Calculated properties

r2SCAN meta-GGA gives Ti substituting for Al at the Σ3 (112)[1$\bar{1}$0] symmetric tilt grain boundary in IrAl with the CsCl structure (solute at the most compressed Al site of the GB, 1 atom per 0.88 nm²) (remark: not checked against measurements) a solute binding energy relative to a substitutional site in bulk IrAl, negative if bound of -0.18 eV.